Computed values

crystal  symmetry  system  functional  result
SrSiH$_6$  R$\bar{3}$m  -  G0W0 with spin-orbit coupling  calculated band gap 4.19 eV
Na$_3$VO$_4$  Pmn2$_1$  -  hybrid DFT (HSE06)  calculated min. direct gap 5.83 eV
TaSiAs  P4/nmm  -  r²SCAN+rVV10  maximum directional plasma frequency ω$_p$,max 3.07 eV; ħω_p,max − ħω_p,min 0.47 eV
BaMgSnS$_4$  I$\bar{4}$  -  r²SCAN, averaged at 300 K  mean hole effective mass m$_h$* 1.80 m_e
RbCuMgSe$_2$  I$\bar{4}$m2  temperature: 300, carriers: holes, doping: 19  DFT (r2SCAN)  high-frequency dielectric constant used as input to AMSET 4.9; static dielectric constant used in AMSET 9.4; effective POP energy 18 meV; longitudinal modulus M passed to AMSET 55 GPa
RhB  P6$_3$/mmc  -  r²SCAN, for the best-conducting or the mean polarisation  photon energy at which the interband ε$_2$ reaches 1 for the best-conducting or the mean polarization 0.76 eV; lowest plasmon energy (best-conducting or mean polarization) 22.55 eV
LiZrCd$_2$  Fm$\bar{3}$m  -  DFT (r2SCAN)  E$_{form}$ -0.10 eV per atom
RbSrPSe$_2$S$_2$  Pnma  -  r²SCAN+rVV10  compression modulus 26 GPa
TlInCl2  Amm2  -  r²SCAN+rVV10, averaged at 300 K  mean hole effective mass m$_h$* 0.45 m_e
TeO$_3$  R$\bar{3}$c  -  DFT (r2SCAN)  electron density-of-states effective mass 0.54 m_e; m*$_e$ along the lightest axis 0.45 m_e; largest principal value of the conduction-band effective mass tensor 0.63 m_e; density of states effective mass of holes m$_{dh}$ 9.90 m_e; smallest principal effective mass of holes 2.71 m_e; highest hole effective mass in any crystal direction 4.04 m_e
ZnScAlO$_4$  R3m  -  DFT (r2SCAN)  volume per atom 10.8 A^3/atom
CaPd$_2$Au$_3$  P6/mmm  -  DFT (r2SCAN)  E$_{form}$ -0.50 eV per atom
Li$_3$Sr$_2$Al  P6$_3$/mmc  -  DFT-PBE  calculated band gap 0.00 eV
LuPd2Al  Fm-3m  -  DFT (r2SCAN)  width of the energy window where the principal components of Re ε differ in sign 0.00 eV; chroma C* 37; CIE L* 83; colour coordinate a* -3; b* (yellowness/blueness) 36; lowest plasma energy ħω_p over all polarisations 6.23 eV
VO$_2$F  P2$_1$/m  -  r²SCAN+rVV10  magnetization M 0.00 μB per atom
KMn$_2$PSe  I4mm  -  r²SCAN+rVV10  maximum atomic magnetic moment μ$_{max}$ 3.85 Bohr magnetons; saturation magnetization 0.00 T; min(E$_{non}$-FM) − E$_{FM}$ -503 meV per magnetic atom